| Formula | Case | Method | Remark | Result |
|---|---|---|---|---|
| Al2O3 (amorphous, 7.2 surface F per nm²) | surface Al atom (bonded to 3 O and F, and to C of the adsorbate; 1.4 Å below the adsorbate-free surface's top heavy atom) beside reacted GaMe3 (split into C2H6Ga (on F) and CH3 (on Al)), surface coverage 0.90 nm⁻² | r2SCAN on r2SCAN+rVV10 geometries | one small patch, and a learned potential made the glass; the surface is metastable, as it has a lower form; other products may be lower | Bader atomic charge q(Al) in the electronic ground state 2.46 e; Bader charge on Al in the core-hole state, including the charge of the hole 2.77 e |
| AlN | H_i–Ga_Al complex, defect charge of -1 | r²SCAN | - | net atomic charge from Bader analysis for one Al atom 3.0 Å from the center of the defect 2.42 e; net atomic charge from Bader analysis for one N atom 3.0 Å from the center of the defect -2.23 e; net atomic charge from Bader analysis for one Al atom 3.1 Å from the center of the defect 2.41 e; ⟨q_Bader⟩ over 2 N atoms at 3.3 Å from the defect centre -2.40 e; net atomic charge from Bader analysis for one Al atom 3.8 Å from the center of the defect 2.41 e |